diffusion of the W vacancy along the (103)[010] symmetric tilt grain boundary in C11b WSi2 by DFT (r2SCAN) (remark: not checked against measurements) → energy of the defect at the boundary minus that of the same defect in bulk WSi2 -0.92 eV